| compound | system | theory | remark | H-As distance at the transition state (a bond that the reaction forms) [Å] | C-H distance at the transition state (a bond that the reaction breaks) [Å] | As-C distance at the transition state (a bond that the reaction breaks, shorter of two) [Å] | As-C distance at the transition state (a bond that the reaction breaks, longer of two) [Å] | lower bound on the transition state's imaginary frequency [cm-1] |
|---|---|---|---|---|---|---|---|---|
| otherwise clean GaAs(001)-c(4×4)β | reaction C2H5* → H* + C2H4(g) (β-hydride elimination; the group's β H atom goes to a surface As atom that is bonded to its site) at the two atoms of one dimer (As-C2H5 and bare As), site: central dimer of a block, cell area: 1.28 nm² | r2SCAN+rVV10 | the saddle covers only part of the step | 1.73 | 1.52 | 3.96 | 4.05 | 1043 |